Calculated properties

formula	space group	case	theory	remark	formation energy [eV]
monoclinic ordered Ge1.5Si1.5N4	#5	Cu_i⁰ center, 28-atom supercell, elemental reference states	WC	doubtful: it includes the strain energy of another functional's geometry	6.36
rhombohedral ordered In0.5Ga0.5N	#160	Va_Ga⁰ center, 28-atom supercell, elemental reference states	PET-OMat-S (machine-learned potential)	-	6.59
monoclinic PdPtSi2	#11	Va_Pd⁰ center, 32-atom supercell, elemental reference states	SCAN	doubtful: it includes the strain energy of another functional's geometry	2.10
face-centered cubic gold	-	Au_i⁰ center, 27-atom supercell, elemental reference states	EAM (force field)	doubtful: the cell, or its vacuum, may be too small for this result	3.73
tetragonal CaCu2O4Sr	#123	Va_Cu⁰ center, 32-atom supercell, elemental reference states	MACE-MPA-0 (machine-learned potential)	-	1.03
half-Heusler CoSbZr	-	H_i⁰ center, 24-atom supercell, elemental reference states	PBEsol	-	0.97
tetragonal CPb3Si2	#119	Pb_Si⁰ center, 30-atom supercell, elemental reference states	PBE	doubtful: it includes the strain energy of another functional's geometry	0.62
orthorhombic ordered Sn0.5Si0.5O2	#65	Si_Sn⁰ center, -1.5% equibiaxial strain parallel to (010) ({110} of the underlying tetragonal lattice), 24-atom simulation cell, pure elements as reservoirs	PBE	doubtful: it includes the strain energy of another functional's geometry	-3.31
tetragonal Ag2As2Ba	#139	Ag_As⁰ center, 25-atom supercell, elemental reference states	PET-OMAD-S (machine-learned potential)	-	0.60
orthorhombic IrMoO5	#38	Va_Ir⁰ center, +1.2% biaxial strain in the (001) plane of the ordered structure, 28-atom supercell, referenced to the pure elements	PBE	doubtful: it includes the strain energy of another functional's geometry	1.65
hexagonal C2TiW	#187	Ti_i⁰ center, 32-atom supercell, elemental reference states	r2SCAN	-	2.74
CuPt-type In0.5Ga0.5As	-	As_In⁰ center, 28-atom supercell, elemental reference states	LDA	doubtful: it includes the strain energy of another functional's geometry	1.58